Formula	Space group	Case	Theory	Remark	Result
reconstructed clean β-Si₃N₄(0001)	-	one impact of a neutral 5 eV O atom, incident along the normal, aimed at a point 0.1 Å from the highest Si atom, on a line that passes 0.10 Å from Si 0.6 Å below the top and 1.66 Å from N at the top, slab at 0 K, depths below the host's highest atom, negative above it	r²SCAN molecular dynamics	the total energy wasn't well conserved; one trajectory, not a mean	kinetic energy (KE) of the substrate atoms at a simulation time of 1.1 fs 0.00 eV; kinetic energy (KE) of the substrate atoms at a simulation time of 9.1 fs 0.00 eV; kinetic energy (KE) of the substrate atoms at a simulation time of 16.9 fs 0.05 eV; kinetic energy (KE) of the substrate atoms at a simulation time of 24.5 fs 0.25 eV; kinetic energy (KE) of the substrate atoms at a simulation time of 28.3 fs 1.19 eV; kinetic energy (KE) of the substrate atoms at a simulation time of 40.3 fs 2.09 eV
the reaction AlH3(N(CH3)3)* → AlH2(N(CH3)3)* + H* on Mo(110) precovered with 2.9 (CH3)3CN per nm²	-	1.75 nm² cell	harmonic transition-state theory on RPBE//rev-vdW-DF2	it may split as it lands; may be too fast, as any rise to the separated fragments isn't counted	base-10 logarithm of the forward reaction rate constant in s⁻¹ at 200 °C 12.0; base-10 logarithm of the forward reaction rate constant in s⁻¹ at 300 °C 12.2; base-10 logarithm of the forward reaction rate constant in s⁻¹ at 400 °C 12.4
m-ZrO₂	-	complex formed by a C atom occupying an O lattice site and a Cl atom occupying an O lattice site, charge 0, spin 1/2, on the O site with 4 Zr at a mean 2.21 Å and the O site with 3 Zr at a mean 2.09 Å, about C1 symmetry, nucleus: Zr with 6 O at 2.07 to 2.36 Å and 1 C at 2.21 Å, 2.21 Å from the atom with the most spin	PBEsol on HSE06 geometries	this charge is never the stable one; the isotropic part is numerically unsure by about 3 MHz; the isotropic part lacks core polarization	⁹¹Zr isotropic hyperfine coupling constant -97.8 MHz
alpha-Al₂O₃	R-3c, No. 167	complex formed by a Ca atom occupying an Al lattice site and a F atom occupying an O lattice site, charge -1, spin 1/2, about C1 symmetry, nucleus: O with 4 Al at 1.82 to 2.04 Å, 2.03 Å from the atom with the most spin	HSE06	this charge is never the stable one	PAW-sphere p spin population of the atom 0.047 electrons
monoclinic HfO₂	-	interstitial Ni atom, net spin 0 μB at charge +2 and 1 μB at charge +1	HISS	a lower electronic state was found; the host also self-traps holes; such values missed their lab check	PL band width W(0 K) for hole capture by the +1 state 0.64 eV
galena (PbS)	Fm-3m	Mn on Pb's site	r²SCAN+rVV10	-	number of singly occupied orbitals in the 0 charge state 5; μ_Mn in the PAW sphere at defect charge state q = 0 4.42 μ_B
the reaction Ti(C6H6)* → Ti(cyclo[CCHCHCHCHCH])* + H* on Si/Ti-terminated Ti5Si3(0001)	-	-	optB88-vdW//rev-vdW-DF2	the same calculation in rev-vdW-DF2 missed its lab check; the program warned about an electronic state	transition-state energy relative to the adsorbed reactant 0.79 eV
amorphous-phase Ga₂O₃	-	Ga atom (bonded to 4 O; 3.30 Å from the defect) at interstitial H (charge +1; as a hydroxyl; nearest metals Ga at 2.4 Å, Ga at 2.7 Å, Ga at 3.1 Å, Ga at 3.3 Å and Ga at 3.3 Å)	r2SCAN	not checked against measurements; a learned potential made the glass; without the cell's charged background, about 0.2 eV higher per unit of positive charge; with the core hole its sign may differ	initial-state Ga 1s core-level binding energy shift relative to the Ga average in the defect-free film 0.02 eV; defect-induced initial-state shift in the Ga 1s binding energy of the same atom 0.00 eV
gas-phase dissociative electron attachment e⁻ + MoCl(NCMe)2 → MoCl(NCMe)⁻ (rearranged) + MeCN	-	NCMe: acetonitrile	r²SCAN-D4//ωB97X-D3(BJ)	not checked against measurements	thermochemical threshold at 0 K 0.60 eV
amorphous SiO2 with 4.1 Si-CH3 per nm²	-	F atom (in a molecule with no bond to the surface; bonded to C; one of 6 alike) of intact adsorbed hexafluoroacetylacetone (enol), coverage 0.69 per nm²	HSE06 ΔSCF on r²SCAN+rVV10 geometries	not checked against measurements; one small patch, and a learned potential made the glass; at best metastable, as a reacted form is lower	core-level F 1s binding-energy shift relative to F bonded to C in gaseous Hhfac, a mean over 6 such atoms -1.11 eV
elementary step CH₃CH₂I* → CH₃CHI* + H* on I-covered Ir(111) with 4.8 preadsorbed I atoms per nm²	-	1.03 nm² cell	harmonic transition-state theory on rev-vdW-DF2	this method missed its lab check on clean surfaces' barriers	base-10 logarithm of the forward reaction rate constant in s⁻¹ at 200 °C 2.7; base-10 logarithm of the forward reaction rate constant in s⁻¹ at 300 °C 4.3; base-10 logarithm of the forward reaction rate constant in s⁻¹ at 400 °C 5.4; log10(s_r) at 300 °C, with s_r the reactive sticking coefficient without blocking by the layer -7.6
the gas-phase abstraction Ni(tmeda)Cl2 + O → Ni(CH3N(CH2)CH2CH2N(CH3)CH3)Cl2 + OH	-	tmeda: tetramethylethylenediamine	r²SCAN-D4//ωB97X-D3(BJ)	the same calculation in ωB97M-V missed its lab check on transition metals' reaction enthalpies; spin-contaminated	ΔH_r(T = 298 K) -127.2 kJ/mol
Mg/Ti co-substituted AlN in the layered hexagonal phase, kept flat, with cation-site fractions of 8.33% and 8.33%, respectively	-	clamped to the wurtzite phase's (0001) plane at -1% biaxial strain, one quasi-random Al40Mg4Ti4N48 cell	r2SCAN	not checked against measurements	total energy difference with respect to the wurtzite-phase film 400.4 meV per formula unit
HfO₂:(Sc,V) in the polar Pca2₁ phase, on 6.25% and 6.25% of cation sites respectively	-	stress-free, one quasi-random Hf28Sc2V2O64 cell	LDA	not checked against measurements	computed bandgap (counting any defect levels) 1.7 eV
bare Ni(111)	-	ordered monolayer of the phosphonic acid C8H19O3P (R-PO(OH)2 → RPO3H* + ½ H2, R = octyl)	rev-vdW-DF2	this kind of calculation missed its lab check	packing density with the lowest energy per molecule among 3.21, 3.85 and 4.81 4.81 molecules/nm²
clean Co(0001)	-	surface Co atom (bonded to 9 Co, and to P of the adsorbate; 0.1 Å above the adsorbate-free surface's top heavy atom) beside intact adsorbed PH3, coverage 1.19 per nm²	RPBE ΔSCF on r²SCAN+rVV10 geometries	its lab check passed, but had no case like this; its calibration, in a metal, may not carry over; at best metastable, as a reacted form is lower; about the mean of a spin-split line	E_B(Co 2p3/2) (E_F = 0, calibrated to one experimental line) 778.27 eV
HfZrO₄	Pc, No. 7	Sr atom occupying a Hf lattice site, polar orthorhombic phase, Hf and Zr in alternate (001) planes, charge -1, spin 1/2, about C1 symmetry	HSE06	this charge is never the stable one	total spin-up minus spin-down population of the Hf atoms -0.02 electrons; total spin-up minus spin-down population of the O atoms 1.00 electrons; total spin-up minus spin-down population of the Sr atoms 0.02 electrons; total spin-up minus spin-down population of the Zr atoms -0.01 electrons
gaseous LaEt3	-	name: triethyllanthanum	binary-encounter-Bethe (BEB) theory on G0W0 levels//ωB97X-D3(BJ)	not checked against measurements	total ionization cross section at an incident electron energy of 8 eV 0.307 Å²; total ionization cross section at an incident electron energy of 10 eV 1.95 Å²; total ionization cross section at an incident electron energy of 12 eV 3.42 Å²; total ionization cross section at an incident electron energy of 15 eV 6.60 Å²; total ionization cross section at an incident electron energy of 20 eV 12.4 Å²; total ionization cross section at an incident electron energy of 30 eV 20.2 Å²
polar orthorhombic (Pca21) ZrO2 with La on 6.25% of the cation sites and Nb on 6.25% of the cation sites	-	clamped to the polar phase's (001) plane at 0% biaxial strain, in its own lowest orientation, one quasi-random Zr28La2Nb2O64 cell	PBEsol	not checked against measurements	energy above the polar Pca2_1 film 0.0 meV per formula unit
gaseous Ir(acac)(cod)	-	name: (acetylacetonato)(1,5-cyclooctadiene)iridium	binary-encounter-Bethe (BEB) theory on G0W0 levels//ωB97X-D3(BJ)	not checked against measurements	total electron-impact ionization cross section at the peak 47.2 Å²; electron energy at the peak of the ionisation cross section 72 eV
wurtzite AlN	P63mc	Li on Al's site, charge -1, spin 1/2, about C3v symmetry, nucleus: N with 3 Al at 1.89 Å and 1 Li at 2.37 Å, with the most spin	r²SCAN on HSE06 geometries	in a test radical the isotropic part was over 25% off the all-electron value	¹⁴N Fermi contact hyperfine constant 41.3 MHz; ¹⁴N dipolar HFCC A_dip (A∥ = A_iso + 2A_dip) 32.3 MHz
3R-MoS₂	R3m, No. 160	Sc atom occupying a Mo lattice site	HSE06	-	Sc–S nearest-neighbour bond length for charge -1 2.49 Å; Sc dopant offset from the lattice site at q = -1 0.01 Å; Sc–S nearest-neighbour bond length for charge -2 2.48 Å; Sc dopant offset from the lattice site at q = -2 0.01 Å; Sc–S nearest-neighbour bond length for charge -3 2.48 Å; Sc dopant offset from the lattice site at q = -3 0.01 Å
charge-compensated Gd-doped tetragonal HfO₂ (P42/nmc) with Gd on 12.5% of cation sites and vacancies on 3.12% of O sites	-	clamped to the polar phase's (111) plane at 0% biaxial strain, in its own lowest orientation, one quasi-random Hf28Gd4O62 cell	r²SCAN+rVV10	not checked against measurements; the tetragonal cell is distorted, and is tetragonal only on average	shortest pseudocubic lattice parameter 5.121 Å; intermediate pseudocubic lattice parameter 5.129 Å; longest pseudocubic lattice constant 5.133 Å
a single Co adatom on Ta(110) with Ti in a quarter of its top layer	-	-	PBEsol	not checked against measurements; functionals disagree on its spin; the added element's arrangement is assumed	surface migration energy by the hopping mechanism, easiest direction 0.606 eV; barrier for replacement of a surface-layer atom by the adatom (exchange process) 1.069 eV
GaAs(110) with OH on every surface Ga and H on every surface As, one per atom	-	reaction O-H* + Si2Cl6 → O-Si(SiCl3)Cl2* + HCl (first ligand exchange; SiCl3 = trichlorosilyl), 1.35 nm² cell	HSE06-D3(BJ)//r²SCAN+rVV10	not checked against measurements	binding energy before reaction (negative if bound) -1.03 eV; reaction energy ΔE, separated reactants → separated products -1.04 eV; energy of the adsorbed products relative to the separated reactants, before desorption -1.27 eV; E_des of the gaseous product 0.23 eV
HfB₂	P6/mmm, No. 191	Fe atom occupying a B lattice site	RPBE on r²SCAN geometries	-	local magnetic moment on Fe 0.74 μ_B
fluorinated cubic bixbyite Y₂O₃(111) with F density 9.3 nm⁻²	-	etch step *YF3 + *O + HF(g) + H2O(g) → *YF3-F + *O-H + H2O(g) (HF splitting its H-F bond over YF3 and O, with H2O as the proton's relay), 1.94 nm² cell	HSE06-D3(BJ)//r²SCAN+rVV10	not checked against measurements; an adsorbed atom ends beneath the surface; the surface has many forms, and lower ones may exist	rxn energy (sep. reactants → sep. products, best site found) -0.62 eV
rutile SnO₂	P4₂/mnm, No. 136	Tc atom occupying a Sn lattice site, charge 0, spin 3/2, about D2h symmetry, nucleus: Sn with 6 O at 2.06 to 2.07 Å, 3.71 Å from the atom with the most spin, mean of 4 alike, the lower in isotropic coupling's size of 2 such	HSE06	the isotropic part lacks core polarization	smallest-magnitude principal value of the ¹¹⁹Sn hyperfine tensor -26.9 MHz; principal ¹¹⁹Sn hyperfine coupling constant of intermediate magnitude -27.2 MHz; principal ¹¹⁹Sn hyperfine coupling constant of largest magnitude -32.2 MHz
hexagonal BN	-	Mg atom occupying a B lattice site, at the measured lattice, charge 0, spin 1/2, about C1 symmetry, nucleus: Mg with 4 N at 1.90 to 2.17 Å, part of the defect, 1.99 Å from the atom with the most spin	HSE06	the isotropic part lacks core polarization	magnesium-25 hyperfine interaction along the principal axis of weakest coupling 6.93 MHz; ²⁵Mg principal hyperfine coupling constant of intermediate magnitude 9.24 MHz; largest-magnitude ²⁵Mg A-tensor eigenvalue 9.81 MHz
amorphous indium gallium zinc oxide with an atomic ratio of In:Ga:Zn = 3:1:2	-	In atom (neighbours O at 2.02, 2.10, 2.18 and 2.49 Å; H at 1.70 Å; nearest metal In at 3.19 Å; 1.7 Å from the defect) at an O vacancy with one H 2.3 Å away (charge -1; as H on metal; the missing O was bonded to 3 In and 1 Ga; the metals nearest to the vacant site are Ga at 1.8 Å, In at 2.1 Å, In at 2.3 Å, In at 2.7 Å and Zn at 3.0 Å)	r²SCAN ΔSCF	not checked against measurements; a learned potential made the glass; the structure isn't a minimum in HSE06; it may ionize in a larger cell; metals trap two of the electrons, and in HSE06 such forms are almost never as stable as charge +1; without the cell's charged background, about 0.2 eV higher per unit of positive charge	In 3d XPS binding energy shift vs. the mean over In atoms in the defect-free film -0.09 eV
TiN	Fm-3m, No. 225	vacancy-assisted Ir migration, on Ti's site, paired with a vacancy of Ti	PBEsol on r²SCAN geometries	the same calculation in r2SCAN missed its lab check	diffusion activation energy at constant vacancy concentration 3.46 eV
clean Ge(100)-p(2×2) with buckled dimers	-	C atom (bonded to O, and to Ge of the surface) of intact adsorbed CO, coverage 0.78 per nm²	r²SCAN+rVV10	-	interatomic distance between bonded C and O atoms 1.14 Å; C–Ge(surf) bond length 1.96 Å; height above the topmost non-hydrogen atom of the adsorbate-free surface 1.0 Å